{"formula": "amorphous InGaZnO4", "case": "Zn atom (bonded to 4 O; 3.76 Å from the defect) at an O vacancy holding two H (charge 0; as two H on metals; the missing O was bonded to 1 In, 1 Ga and 1 Zn; nearest metals Ga at 1.8 Å, Zn at 2.2 Å, In at 2.3 Å, Zn at 2.8 Å and Ga at 3.6 Å)", "xc": "LAK on r²SCAN geometries", "remark": "such values missed their lab check; a learned potential made the glass; includes a lasting rearrangement of the glass", "quadrupole coupling C_Q of ⁶⁷Zn [MHz]": -15.6}